Simulation summary

AlCa2Sr [P4mm, #99], (110) surface plane, slab thickness = 5.4 Å
functional: r2SCAN+rVV10
E_vac − EF: 2.77 eV

AsBaCu [I4_1md, #109], (100) surface plane, slab thickness = 8.8 Å
functional: rev-vdW-DF2
E_vac − EF: 2.98 eV

GaInO6W [P-42_1m, #113], (100) surface plane, slab thickness = 9.4 Å
functional: r2SCAN+rVV10
electron affinity (EA): 5.64 eV

Ti4Ga2Sn3Ge3 [Cm]
functional: MACE-MPA-0 (machine-learned potential)
volume: 17.8 A^3/atom